DFT results

rev-vdW-DF2 run on hydroxylated α-cristobalite SiO2(101) (single silanols, 4.9 OH/nm²), band of the bend of OH bonded to Si (mixed with the Si-O stretch of OH bonded to Si; motion of the slab's own bonds; the lower in wavenumber of 2 such; 2 modes per cell) at the reacting site before the step O-HfCl3* + glycol → O-HfCl2(OCH2CH2OH)* + HCl (earlier: HfCl4 binds at O-H and loses Cl as HCl), lateral cell size 1.6 nm² (remark: such values missed their lab check in r2SCAN+rVV10; less sure, as it couples to atoms that were held) finished: intensity-weighted average harmonic wavenumber = 843 cm-1